Calculated properties

Within r2SCAN meta-GGA, TaNbCo [Fmmm] is found to have a unit cell dimension a of 4.987 angstrom, a b lattice parameter of 8.476 angstrom, a unit-cell edge length c of 8.717 angstrom, a density ρ of 12.00 g/cm3, a mean nearest-neighbor separation of 2.565 angstrom and a minimum distance between any two atoms of 2.494 angstrom.
The (001) surface of Pb2RuBiO6 [P21/c] (4.2 Å film) was studied in SevenNet-l3i5 (machine-learned potential) (remark: not the ground state), where its specific surface energy equals 0.61 J m-2.
Within r2SCAN meta-GGA, the (100) surface of Y4SiAs2Se [I-4m2] (14.3 Å film) is found to have a near-Fermi-level density of states (DOS, window half-width ≈ 0.2 eV) of 0.115 states/eV per atom.
Within DFT (PBEsol), TiV2Ir [F-43m] is found to have an average volume per atom of 13.6 Å3/atom.
Within DFT-LDA, MgSn2ZnO4 [Pm] is found to have a calculated largest gap near E_F of 1.585 eV and a calculated occupied-unoccupied gap of 1.585 eV.
Within r²SCAN+rVV10, MnHg15S16 [I-43m] is found to have a calculated occupied-unoccupied gap of 0.000 eV.
Within HISS, the (11-20) surface of CdZn3Te4 [R3m] (8.7 Å film) is found to have a CBM depth below vacuum of 3.19 eV.
Within HSE06 hybrid DFT, Au12AgIn3 [Amm2] is found to have a near-Fermi-level density of states (DOS, window half-width ≈ 0.4 eV) of 0.251 states/eV per atom.
The (10-10) surface of Ti3Pd4In2 [P-3m1] (7.7 Å film) was studied in r²SCAN+D3(BJ), where its specific surface energy equals 1.94 J m-2.
Within N12, the (010) surface of Ba2GeO2S2 [P21/m] (12.2 Å film) is found to have a CBM depth below vacuum of 2.06 eV.
Within HSE06 hybrid DFT, FePd8CuNi [Cm] (remark: doubtful: it includes the strain energy of another functional's geometry) is found to have an E_mix (ref. FePd8Cu2 and FePd8Ni2, both C2/m) of -3.432 meV atom⁻¹.
Pd2NiAu [P4/mmm] was studied in DFT (PBEsol), where its near-Fermi-level density of states (DOS, window half-width ≈ 0.4 eV) equals 1.131 states/eV per atom and its maximum local spin moment equals 0.848 Bohr magnetons.
As substituting for C in CN [Pnnm] (1 in 16) was studied in PET-OMat-S (machine-learned potential), where its ΔE_sub equals 5.98 eV.
Within r2SCAN meta-GGA, the point defect Va_Sr⁰ (3-fold site) in orthorhombic distrontium silicide (24-atom cell) is found to have an average outward displacement of the defect's nearest neighbors of 0.202 angstrom and a displacement d_max of the most displaced host atom of 0.362 angstrom.
Cd2ZnS2Te [Imm2] was studied in PET-MAD-S 1.6 (machine-learned potential), where its G_H equals 18.55 GPa, its Young's modulus (Voigt–Reuss–Hill average) equals 49.96 GPa, its ν_VRH equals 0.347, its longitudinal sound velocity v_l (polycrystalline) equals 3.947 km/s, its isotropic aggregate V_S equals 1.913 km/s and its Debye temperature Θ_D from the average sound velocity equals 215.2 K.
Within MGGAC, IrAl3 [P63/mmc] is found to have a near-Fermi-level density of states (DOS, window half-width ≈ 0.4 eV) of 0.176 states/eV per atom.